Computed values

Compound & Space group & System & Method & Remark & Result \\
\hline
strontium thallium tantalum oxide (Sr$_{2}$TlTaO$_{6}$) & No. 225 & - & AM05 & doubtful & orientationally averaged effective hole mass (harmonic average) 0.593 m_e \\
gold copper fluoride (AuCuF$_{6}$) & No. 148 & - & LDA & doubtful: it relaxed to a cell whose proportions differ from the given one's by over 8% & modulus of rigidity (Hill average) 21.25 GPa; polycrystalline Young's modulus (Hill) 55.44 GPa; elastic constant C$_{11}$ 64.15 GPa; elastic constant C$_{12}$ 22.60 GPa; elastic constant C$_{13}$ 47.28 GPa; elastic constant C$_{33}$ 101.9 GPa \\
Ti-Pt-Rh-Zn compound TiPtRhZn & No. 119 & on the lattice of TiPtNiZn & PBEsol & - & computed band gap 0.00 eV \\
strontium ruthenium cadmium hydride (SrRuCdH$_{6}$) & No. 8 & - & RPA@r2SCAN & - & E$_{f}$ -0.27 eV atom⁻¹ \\
Mg-Li-Ni compound Mg$_{2}$LiNi & No. 123 & on the lattice of Mg2PdNi & r2SCAN & doubtful & mean carrier speed at the Fermi energy 6.387 10⁵ m/s \\
ordered GaSn$_{0.5}$Si$_{0.5}$Se & No. 160 & - & rVV10 & - & E$_{f}$ -0.27 eV atom⁻¹ \\
Ba$_{2}$BiSbO$_{5}$ & No. 4 & - & HSE06 & - & mean atomic volume 18.5 Å3/atom \\
ordered LiInTe$_{0.5}$Se$_{1.5}$ & No. 5 & - & r2SCAN & - & crystallographic density D$_{x}$ 4.514 g/cm3; mean NN distance 2.596 Å; lattice constant a 13.36 Å; b-axis lattice constant 6.069 Å; c 6.173 Å; conventional unit-cell parameter β 116.7 deg \\